First-principles data

ZrPbO$_4$ (I4$_1$/a, tetragonal) was studied in r2SCAN+rVV10, where its enthalpy of formation equals -2.38 eV/atom.

Sr2PbO4-type Cd$_2$SnO$_4$ was studied in hybrid DFT (HSE06), where its calculated largest energy gap near the Fermi level equals 2.068 eV and its calculated energy gap between occupied and unoccupied states equals 2.068 eV.

CrFe$_3$Co$_4$ (Fmm2, orthorhombic) was studied in PET-OMat-S (machine-learned potential), where its Hill-averaged shear modulus G$_H$ equals 109.8 GPa, its VRH-averaged elastic modulus E equals 252.3 GPa, its largest normal-mode wavenumber at the simulation cell's Brillouin-zone center equals 284.0 cm^-1, its formation energy referenced to the Pmma phases of CrCo and FeCo equals -8.843 meV atom⁻¹, its Poisson's ratio from the Hill-averaged bulk and shear moduli equals 0.149 and its longitudinal wave speed c$_L$ in a polycrystal equals 5.522 km s⁻¹.

TaPd (P4/nmm) was studied in r2SCAN+SOC, where its near-Fermi-level density of states (DOS, window half-width ≈ 0.4 eV) equals 0.562 states/eV per atom.

Within DFT (r2SCAN), TiAl$_3$ (I4/mmm, tetragonal) is found to have an a-axis lattice constant of 3.854 angstrom and a c-axis length of 33.59 angstrom.

A neutral Cl vacancy (VCl) (site 2 of 2) in Cs$_2$NiCl$_5$ (I4mm, tetragonal) (supercell size: 32 atoms, reference: pure elements) was studied in SevenNet-l3i5 (machine-learned potential), where its defect formation energy equals 0.05 eV.

Within HISS, the (100) surface of Nb2MoGa2 (P4/mbm) (6.7 Å film) is found to have a work function Φ of 4.32 eV.

Within DFT (r2SCAN), AgAu3Sn4Sb4 (P-43m) is found to have a volume of 26.2 Å³ per atom.